First-principles data

A neutral tellurium monovacancy (next to 3 Bi and 3 Ge) in GeBi2Te4 (R3m) (28-atom supercell) was studied in PBE0, where its theoretical widest DOS gap near the Fermi level E_F equals 1.000 eV and its theoretical E_gap (HOMO-LUMO) equals 1.000 eV. In the lab, undoped GeBi2Te4 (R-3m) shows a band gap of 0.23 eV.